formula  space group  case  theory  remark  E_surf [J/m2]
ZnTlCl3(001) surface  C2/m  9.7 Å film  PET-MAD-S 1.6 (machine-learned potential)  -  0.1
SrCaZn2Si2  P-3m1  (11-20) surface, 8.4 Å film  HISS  doubtful: it includes the strain energy of another functional's geometry  1.1
BiSnTi4N2(11-20) surface  P-6m2  4.8 Å film  MACE-MPA-0 (machine-learned potential)  -  1.3
Zr2Al3  Fdd2  (100) surface, 11.9 Å film  WC  doubtful: it includes the strain energy of another functional's geometry  1.9
CdCsAs(100) surface  P4/nmm  6.9 Å film  HISS  doubtful: it includes the strain energy of another functional's geometry  0.4
Al4AgNi3(11-20) surface  R3m  5.4 Å film  SevenNet-0 (machine-learned potential)  -  1.1
Cu3TlSe2(100) surface  C2/m  13.8 Å film  HISS+SOC  doubtful: it includes the strain energy of another functional's geometry  0.4
AlLa2Si(010) surface  Pmc2_1  12.1 Å film  DFT-PBEsol  -  1.2
AlCuNiIr(110) surface  F-43m  8.2 Å film  DFT-HSE06  doubtful: it includes the strain energy of another functional's geometry  2.1
NiTe(11-20) surface  R3m  5.2 Å film  DFT-PBEsol  -  0.7
Al3PdSr(100) surface  I4mm  13.0 Å film  DFT-HSE06  doubtful: it includes the strain energy of another functional's geometry  1.1
BaAg2In2  P4/nmm  (100) surface, 7.2 Å film  WC  doubtful: it includes the strain energy of another functional's geometry  0.8